Computed values

1. Ba3Ir2O9 (R-3m): r2SCAN theoretical bandgap 0.8 eV
2. lithium metatitanate (C2/m): r2SCAN shear modulus G 79.9 GPa, Young's modulus E 196 GPa
3. Fe2V2O5(PO4)2 (C2): r2SCAN+U maximum local magnetic moment 3.91 μ_B, saturation magnetic polarisation J_s 0.00 T, E(lowest non-FM order) − E(FM) -11.5 meV per magnetic atom
4. lithium monoarsenide (P21/c): r2SCAN magnetic moment 0.0 μB per atom
5. CaLa3Tc4O12 (P-42m): the learned potential PET-MAD, at its own relaxed structure and not DFT's volume after relaxation with a machine learning potential 12.32 Å³/atom, MLIP formation energy (MLIP-relaxed structures) -2.423 eV atom⁻¹, machine-learned force field energy above the hull of competing phases at MLFF-optimised geometries 129 meV per atom
6. K2Fe3CuAs4 (C222): r2SCAN+rVV10 magnetic moment 0.0 μB per atom
7. TbZn2 (Imma): PBE density 7.91 g/cc, energy relative to competing phases -40 meV per atom, electronic density of states at the Fermi level N(E_F) 0.70 per eV per atom
8. BaAg2SiO4 (I222): r2SCAN magnetic moment 0.0 μB per atom
9. LaScNi4B4 (C2): PBE magnetic moment 0.0 μB per atom
10. NaCl-type PaAs: r2SCAN magnetic moment 0.0 μB per atom
11. Na10Fe2O7 (Cm): r2SCAN maximum local magnetic moment 3.13 μ_B, saturation magnetic polarisation J_s 0.00 T, E(lowest non-FM order) − E(FM) -28 meV per magnetic atom
12. rhombohedral lanthanum cobalt manganite, start: HSE06: G0W0@HSE06 HSE06+G0W0 band gap 2.60 eV, smallest direct QP gap between same-spin bands from one-shot GW on HSE06 3.39 eV, spin splitting of the conduction band edge (HSE06+G0W0) 0.46 eV, VBM spin splitting (G0W0, HSE06 starting point) 0.32 eV